| compound | symmetry | case | functional | result |
|---|---|---|---|---|
| As1 O8 Sc2 V1 | I4̄ | ε_[001] = -1%, uniaxial | r²SCAN | computed smallest direct gap 2.965 eV |
| ordered TaSe₀.₂₅S₂.₇₅ | Pm | (010) biaxial strain, ε = -2% | r2SCAN+D3(BJ) | longest distance from Se to its first shell of neighbours 2.621 Å; strain normal to the (010) plane 0.590 % |
| Pd3 Rh2 | R3̄m | under an applied pressure of 8 GPa | r²SCAN | change in volume -3.296 % |
| Fe9 Pd1 Pt2 | P4/mmm | - | vdW-DF2 | density of states within about 0.4 eV of the Fermi level 1.479 states/eV per atom; spin polarisation near the Fermi level -9.17 %; largest spin moment on one atom 2.540 μB |